When Zn4CdTe5 [R3m, No. 160] is calculated with r²SCAN, the hole effective mass (harmonic mean over directions) is 0.292 m0.
When ScAuF4 [P4/mmm] is calculated with WC (remark: doubtful), the hole effective mass (harmonic mean over directions) is 3.835 m0.
We ran r2SCAN+rVV10 on Sc7GaN8 [Cmmm] and found that its hole effective mass (harmonic mean over directions) is 0.370 m0.
We ran r²SCAN on ZnRbAs [P6_3/mmc, No. 194] and found that its hole effective mass (harmonic mean over directions) is 0.126 m0.
When Be4CsP3 [P4/mmm, No. 123] is calculated with r²SCAN, the hole effective mass (harmonic mean over directions) is 0.330 m0.
We ran LDA on HfCd2O4 [C2/m, No. 12] and found that its hole effective mass (harmonic mean over directions) is 1.517 m0.
When B5N4P [I-4, No. 82] is calculated with TASK, the hole effective mass (harmonic mean over directions) is 0.494 m0.
We ran LDA on TaRuBi [F-43m] and found that its hole effective mass (harmonic mean over directions) is 0.652 m0.
We ran BEEF-vdW on InGaAt6 [C2] (remark: doubtful) and found that its hole effective mass (harmonic mean over directions) is 1.213 m0.
When NaAuBaTeSe [P2] is calculated with optPBE-vdW, the hole effective mass (harmonic mean over directions) is 0.761 m0, the Hill shear modulus is 8.33 GPa, the Young's modulus (Voigt–Reuss–Hill average) is 22.56 GPa, the frequency of the highest optical mode at Γ in the computed cell is 207.5 cm-1, the energy relative to the composition-weighted average of NaAuBaSe2 and NaAuBaTe2 in their P2/c forms is 7.049 meV per atom and the ν_VRH is 0.354.
We ran r2SCAN+D3(BJ)+SOC on Ca3PIBr2 [P4/mmm, No. 123] and found that its hole effective mass (harmonic mean over directions) is 0.408 m0.
When VNbLa2O8 [I-4m2, No. 119] is calculated with GGA-PBEsol (remark: doubtful), the hole effective mass (harmonic mean over directions) is 1.664 m0.